Simulation summary

Ni18AlO38 in P-3 | r2SCAN | resistivity–mean free path product 91.9 10⁻¹⁶ Ω m² | ρ<sub>0λ</sub> along the optimal transport axis 86.5 10⁻¹⁶ Ω m² | resistivity–mean free path product along the least favorable axis 104.9 10⁻¹⁶ Ω m² | net transport spin polarization along the majority-spin direction 0.00 %
rock-salt ThN in Fm-3m | r2SCAN | resistivity–mean free path product 9.0 10⁻¹⁶ Ω m² | ρ<sub>0λ</sub> along the optimal transport axis 9.0 10⁻¹⁶ Ω m² | resistivity–mean free path product along the least favorable axis 9.0 10⁻¹⁶ Ω m² | net transport spin polarization along the majority-spin direction 0.00 %